trigonal MgZn5S5Se in No. 156, at the lattice parameters of CdZn5S5Se
functional: PBEsol+D3(BJ)
calculated energy band gap: 1.47 eV

orthorhombic La2NiSb in No. 38
functional: OFR2
formation energy from the elements: -0.74 eV atom⁻¹